Formula & Space group & Case & Method & Remark & Result \\
\hline
Cu & Fm-3m & cleavage fracture on a (100) plane decorated with As_Cu substitutional defects, Γ_As = 3.92 nm⁻² (1 per 4 primitive 2D cells), cell charge q = 0, cleavage between atomic planes spaced by 1.79 Å, pre-cleavage state with As in the host & r2SCAN & - & Bader charge on As -0.34 e; d_min(As-Cu) 2.527 angstrom; out-of-plane expansion at the sheet 0.19 angstrom \\
zinc-blende ZnSe & - & P atom occupying a Se lattice site, charge state -1, free-carrier scattering neglected, defect concentration 1 × 10²⁰ cm⁻³ & PBEsol (partly with r2SCAN force constants) + T-matrix and Boltzmann transport & the same calculation in r2SCAN missed its lab check on dopants that give free carriers; the defect's scattering is probably a little low & mean phonon-defect scattering rate τ⁻¹ at a frequency of 0.5 THz 0.013 ns⁻¹; mean phonon-defect scattering rate τ⁻¹ at a frequency of 1 THz 0.29 ns⁻¹; mean phonon-defect scattering rate τ⁻¹ at a frequency of 1.5 THz 2.6 ns⁻¹; mean phonon-defect scattering rate τ⁻¹ at a frequency of 2 THz 24 ns⁻¹; mean phonon-defect scattering rate τ⁻¹ at a frequency of 3 THz 43 ns⁻¹ \\
Si(100)-(2×1):H with one H per dimer atom & - & etch step (*Si)2(*SiH)SiF + HF(g) + H2O(g) → (*Si)(*SiH)SiF2 + *SiH + H2O(g) (HF breaking the Si-Si back bond, with H2O as the proton's relay; doped with As; As in place of a subsurface Si, two bonds from the site), 1.18 nm² surface cell & rev-vdW-DF2//r2SCAN+rVV10 & r2SCAN+rVV10 missed its lab check on barriers; a lower path may exist; a state is metallic, and so sensitive to the k-mesh; for very heavy doping, and the dopant's effect is uncertain by about 0.1 eV & forward barrier from the adsorbed state 1.25 eV; relative TS energy (separated reactants = 0) 0.37 eV; energy barrier for the back reaction from the adsorbed product complex 1.39 eV \\
quartz (SiO2) & P3221 & H-F pair (H(i)–F(O)), spin magnetic moments of 1 and 0 μB in charge states +1 and 0, respectively & r2SCAN + one-dimensional multiphonon theory with HSE06 coupling & one charge is never the lowest (negative U); one vibration describes it poorly; from an extrapolated curve; other routes probably dominate; such values missed their lab check badly, and real capture can be far faster & hole capture cross section by direct multiphonon emission at 300 K for the defect in charge state 0 3.1e-23 cm² \\
lone H2O molecule on free-standing graphene with an N_4-divacancy complex, i.e. 4 rim atoms replaced by N & - & - & HSE06-D3(BJ) on r2SCAN+rVV10 geometries & r2SCAN+rVV10 missed its lab check on the few such cases measured; the molecule can also react with the sheet & physisorption energy (negative if bound) -0.440 eV \\
amorphous In-Ga oxide (In:Ga = 2:1) & - & In atom (bonded to 5 O at 2.06 to 2.25 Å), defect-free, quenched sample 6 & r2SCAN & such values missed their lab check, which had only other elements; a learned potential made the glass & indium-115 quadrupolar coupling C_Q 174 MHz; asymmetry parameter of the nuclear quadrupole interaction 0.84 \\
beta-Ga2O3 & - & vacancy-Ca pair (V(O)–Ca(Ga)), 3 Ga around the O site (mean 1.91 Å) and 6 O around the Ga site (mean 2.00 Å), M = 1 μ_B for charge +2, 0 μ_B for charge +1, charge +2 in its metastable form & r2SCAN & one charge would lose its carrier to a band; the host also self-traps holes; such energies were too low in their lab check & vertical photoionization energy for hole emission from charge state +2 0.10 eV \\
(0001)-oriented wurtzite Ga0.67Sc0.33N between shorted (111)-oriented gold electrodes & - & abrupt-interface single-domain slab with 8 cation planes, minority cations forming ordered zigzag chains, film lattice imposed in plane on fcc Au, polarization directed toward higher plane numbers & r2SCAN+rVV10 & not checked against measurements & mean net Bader charge on the cations of cation layer 7 1.70 e; mean net Bader charge on the cations of cation layer 8 1.59 e \\
Zn_i in amorphous Ru72B28 & - & relaxed from the largest voids, site-averaged & RPBE on r2SCAN geometries & the same calculation in r2SCAN missed its lab check; a learned potential made the glass; some hops end in hardly any well; single hops understate the barrier to diffusion & min Em (single hop) 1.36 eV \\
bare Ge(100), with buckled dimers (p(2×2)) & - & O atom (bonded to Mo) of intact adsorbed MoOCl4, coverage 0.78 per nm² & r2SCAN on r2SCAN+rVV10 geometries & at best metastable, as a reacted form is lower & atoms-in-molecules (AIM) charge on O in the ground state -0.69 e \\
the reaction AlHF* → AlH* + F* on Pt(111) & - & - & r2SCAN+rVV10//rev-vdW-DF2 & this method puts whole depositions too far uphill & ΔE_rxn (species adsorbed separately) 1.33 eV \\
O vacancy with added H near the interface of orthorhombic Hf0.5Zr0.5O2(100) on amorphous SiO2 & - & within orthorhombic-phase Hf0.5Zr0.5O2 at a distance of 5.9 Å from interface 1 & HISS & one site in one model; a metastable level in HSE06; the same calculation in HSE06 missed its lab check & defect charge transition energy (+1/0) above the valence band edge of orthorhombic Hf0.5Zr0.5O2 5.63 eV; defect charge transition energy (0/-1) above the valence band edge of orthorhombic Hf0.5Zr0.5O2 5.59 eV \\
the first transition state in the aqueous cleavage of the Si-O bond of SiF3-OAl(OH)2(H2O) (a cluster model of a silicate of Al) by OH⁻ & - & 3 further explicit waters, etchant at 1 mol/L, associative path; at this point: Si-O forms & ωB97M-V/SMD//B3LYP-D4 & - & Wiberg bond index of the Si–O bond to the leaving group 0.89; q_IAO(central Si) 2.07 e; partial charge on the leaving oxygen from intrinsic atomic orbital analysis -1.06 e; Wiberg bond index (WBI) for the incipient Si–O bond 0.12 \\
reaction Co(acac)3* → Co(CH3C(O)CHC(CH2)O)(acac)2* + H* on Co/Si-terminated CoSi(100) precovered with 1.9 N(CH3)2 per nm² & - & 1.56 nm² cell, acac: acetylacetonate & optB88-vdW//rev-vdW-DF2 & the same calculation in rev-vdW-DF2 missed its lab check on clean surfaces' barriers; any barrier to entering the layer is left out & transition-state energy relative to the gas-phase reactant -0.77 eV \\
gallium aluminum nitride (GaAl7N8) & Cm & Nb atom occupying a Ga lattice site, ordered alloy & HSE06 & - & no-phonon line energy for hole trapping by the defect in charge state +1 2.71 eV; Franck–Condon relaxation energy on hole trapping by the +1 charge state 0.79 eV; avg. phonon energy (h⁺ capture at q = +1) 87 meV; S (Huang–Rhys, lower bound) for h⁺ capture at q = +1 9.0; classical barrier ΔEb for non-radiative hole capture in the +1 charge state 1.18 eV; Eem (radiative h⁺ capture, initial charge +1) 1.93 eV \\
transition state for B diffusion into the ferromagnetic Ni(100) surface & - & between the most favorable site in the first 2.15 Å below the surface and the most favorable one 2.15–4.3 Å down, 1.8 B atoms/nm² & rev-vdW-DF2 & a whole plane shifted sideways, so it may depend on the slab's size; the saddle leads to a state with a displaced host atom & maximum host-atom displacement 2.54 angstrom; elastic energy of the host crystal 1.80 eV \\